Calculated properties

LiZnGe (P-6m2) (relaxed using the r2SCAN functional) was studied in PBEsol + Boltzmann transport with a constant relaxation time (remark: the same calculation in r2SCAN missed its lab check on Hall coefficients for a constant mean free path; so anisotropic that a polycrystal's value can lie far from the mean), where its ordinary low-field Hall coefficient RH for B ∥ a at 295 K (negative for electrons) equals 5.58 ×10⁻¹⁰ m³/C, its initial slope dρ_H/dB of the ordinary Hall resistivity at 295 K for B ∥ c (negative if electron-like) equals 4.24 ×10⁻¹⁰ m³/C and its ordinary ⟨RH⟩ (295 K, B → 0, orientation average) equals 5.13 ×10⁻¹⁰ m³/C.
the metathesis reaction MoI₄ + AlCl₃ → MoClI₃ + AlCl₂I in the gas phase was studied in PW6B95-D3(BJ)//ωB97X-D3(BJ) (remark: not checked against measurements), where its enthalpy change of the reaction at 298 K equals 22.2 kJ/mol.
Within RPBE//rev-vdW-DF2, the reaction SiCl2SiCl3* → SiCl3* + SiCl2* on Si-terminated tetragonal MoSi2(112) precovered with 7.3 N per nm² (in-plane cell area 1.24 nm²) (remark: the surface itself rearranges; the layer has a lower arrangement that the search missed; may include a further rebuilding of the surface; a lower path, on which other bonds change too, may exist) is found to have a forward activation barrier from the adsorbed reactant of 1.80 eV.
the unimolecular decomposition of SiF₂ClBr(g) to SiF₂Br(g) and Cl(g) was studied in B2GP-PLYP-D3(BJ)//ωB97X-D3(BJ) (remark: not checked against measurements), where its bond dissociation energy D_0 equals 4.77 eV.
Within r2SCAN+rVV10, the reaction OctSH → C8H17S* + H* (by S-H scission, opening one of the surface's Si-N bonds; OctSH = 1-octanethiol) on amorphous Si₃N₄ surface with 4.3 NH₂ nm⁻² and 4.3 NH nm⁻² (A = 2.33 nm² per cell) (remark: its edge-sharing tetrahedra may be unusually reactive; one patch of a glass that a learned potential made; the slab has a lower form) is found to have a product-state length of the newly formed H–N bond of 1.01 angstrom and a product-state length of the newly formed S–Si bond of 2.16 angstrom.
Within r2SCAN+rVV10, rock salt AlN (unstrained) is found to have a Bader charge of Al (average) of 2.55 e and a Bader charge of N (average) of -2.55 e.
Within DFT (r2SCAN), a Ga atom (bonded to 4 O; 3.42 Å from the defect) at interstitial H (charge -1; as a hydroxyl; nearest metals In at 2.5 Å, Zn at 2.5 Å, In at 2.6 Å, In at 2.6 Å and Zn at 2.7 Å) in In-Ga-Zn oxide (amorphous, 2:1:1 metal atomic ratio) (remark: such values missed their lab check; a learned potential made the glass; metals trap two of the electrons, and in HSE06 such forms are almost never as stable as charge +1; the sign means little, as η is near 1) is found to have a nuclear quadrupole coupling constant C_Q of ⁷¹Ga of 14.9 MHz and a η (EFG) of 1.
the Zn_Si defect in the topmost plane of the Si-terminated (110) surface of Mo₃Si was studied in rev-vdW-DF2 (remark: this method missed its lab check on pure metals), where its ΔE_sub (Zn from Zn(s), Si to Si(s)) equals 1.07 eV and its seg. energy (ref. like site at depth 3.2 Å, negative favors this site) equals -0.01 eV.
Within r2SCAN with spin–orbit coupling + Boltzmann transport with a constant mean free path, ScNi₄Sn (F-43m) (relaxed using the r2SCAN functional) (remark: the same calculation in r2SCAN missed its lab check) is found to have a Hall carrier concentration nH at 295 K (from the magnitude of the mean RH) of 13.4 ×10²² cm⁻³ and a Hall-effect mobility at 295 K per nm of carrier mean free path of 0.310 cm²/(V s).
the reaction EtCpH* → (EtCp)* + H* on Rh(211) (EtCpH: 1-ethylcyclopentadiene) was studied in harmonic transition-state theory on r2SCAN+rVV10//rev-vdW-DF2 (remark: the same calculation in rev-vdW-DF2 missed its lab check on barriers; the slab's lower magnetic state isn't used), where its log10(kf/s⁻¹) at 200 °C equals 8.3, its log10(kf/s⁻¹) at 300 °C equals 9.2, its log10(kf/s⁻¹) at 400 °C equals 9.8, its log₁₀(k_−1/s⁻¹), reverse step, per site with θ = 1 for each reacting adsorbate, T = 300 °C equals 4.5 and its base-10 logarithm of the reactive sticking coefficient at 300 °C equals 0.0.
The reaction [C2H2N3]* + MoO2Cl2 → Cl* + [C2H2N3]MoO2Cl at a full inhibitor layer of 1,2,4-triazole (bound by triazole + OH* → C2H2N3* + H2O; 3.4 per nm²), less one molecule per cell, on non-crystalline SiO₂ with 4.1 surface OH groups per square nanometer (A = 1.45 nm², P = 10 Pa) was studied in transition-state theory on r2SCAN+rVV10 (remark: not checked against measurements; one patch of a glass that a learned potential made; the slab has a lower form; with estimated vibrations), where its lg(A/s⁻¹) for the forward reaction of the adsorbed reactant, T = 400 °C equals 12.9 and its log10 of the rate constant from the adsorbed state in s⁻¹ at 400 °C equals 3.6.
Within HSE06 on r2SCAN geometries, an O atom (bonded to 3 In; 3.43 Å from the defect) at interstitial H (charge -1; as a hydroxyl; nearest metals In at 2.5 Å, In at 2.6 Å, In at 2.7 Å, Zn at 2.8 Å and In at 2.8 Å) in amorphous In-Ga-Zn oxide (In:Ga:Zn = 3:1:1) (remark: such values missed their lab check; a learned potential made the glass; metals trap two of the electrons, and in HSE06 such forms are almost never as stable as charge +1; includes a lasting rearrangement of the glass) is found to have a ¹⁷O quadrupole coupling C_Q (eQV_zz/h) of 5.33 MHz.